Calculated properties

PBEsol + Landauer transport predicts that the Σ5 (430)/(100)[001] asymmetric tilt grain boundary in CsCl-type NiAl (remark: the same calculation in r2SCAN missed its lab check on pure metals' clean boundaries) has a specific resistance of 0.914 fΩ m², a mean reflection coefficient for electrons arriving from the (430) grain of 49.1 %, a mean reflection coefficient for electrons arriving from the (100) grain of 47.0 % and a G/A (Landauer) of 0.5257 ×10¹⁵ S/m². LAK + Landauer transport predicts that fcc-Cu STGB Σ11(332) (tilt axis [1-10]) (remark: the same calculation in r2SCAN missed its lab check) has a specific resistance of 0.188 fΩ m², a 1 − T̄ (T̄ = mean electron transmission probability) of 17.4 % and a G/A (Landauer) of 0.9256 ×10¹⁵ S/m². PBEsol + Landauer transport predicts that the Σ57 (871)[-111] symmetric tilt grain boundary in fcc Ir (remark: the same calculation in r2SCAN missed its lab check) has a specific resistance of 0.361 fΩ m², a 1 − T̄ (T̄ = mean electron transmission probability) of 42.3 % and a G/A (Landauer) of 1.171 ×10¹⁵ S/m². r2SCAN + Landauer transport predicts that the Σ25 (534)[11-2] symmetric tilt grain boundary in bcc Mo (remark: this method missed its lab check; may not be converged) has a specific resistance of 0.777 fΩ m², a 1 − T̄ (T̄ = mean electron transmission probability) of 48.3 % and a G/A (Landauer) of 0.6217 ×10¹⁵ S/m². PBEsol + Landauer transport gives the asymmetric 48.2° grain boundary (5 -7 1)/(-1 -1 1) (Σ15) in bcc W (remark: the same calculation in r2SCAN missed its lab check) a specific resistance of 1.38 fΩ m², a mean reflection coefficient for electrons arriving from the (5 -7 1) grain of 55.5 %, a mean reflection coefficient for electrons arriving from the (-1 -1 1) grain of 56.2 % and a G/A (Landauer) of 0.4058 ×10¹⁵ S/m².